DFT results

a mean-field microkinetic model on optB88-vdW//rev-vdW-DF2 (worse than guessing on published processes) run on thermal ALD of Mo on Mo(321) from MoO2I2, then N2H4, doses: 10 Pa for 2 s then 100 Pa for 10 s, with 5 s purges (remark: this model missed its lab check; every site acts as a step edge in the model; saturation is unsure, as dense layers rebuild the surface; no growth of Mo, with solid MoO2 favoured; that may be false, as this functional puts deposition too far uphill) finished: net growth per cycle (GPC) of Mo at 400 °C = 0.00 atoms/nm²